Computed values

Task: estimate the r²SCAN result for TiTa3Nb2Ru6 (space group P4mm).
Answer: V/N 15.6 Å³ per atom